## adsorbed SiH$_{3}$Cl on Si-terminated Mo$_{3}$Si(110) carrying 7.4 pre-adsorbed Br per nm², lateral cell area: 1.35 nm²
r²SCAN+rVV10//rev-vdW-DF2 results
remark: a rough estimate, and no saddle
adlayer penetration energy, referenced to the gas-phase molecule: 0.56 eV